Computed values

With r2SCAN, we obtain for the (110) surface of Nb2Sn3 in Cmce (11.2 Å film) a computed E_gap of 0.00 eV. With HSE12, we obtain for TiMoAl4 in Imma, No. 74 a computed E_gap of 0.00 eV. With HISS, we obtain for the (110) surface of CsKAgSb in Ama2 (5.1 Å film) a computed E_gap of 0.67 eV. Calculations on the (010) face of ScMoB2 in Amm2, No. 38 (8.1-Å-thick slab) with HSE06 yield a computed E_gap of 0.00 eV.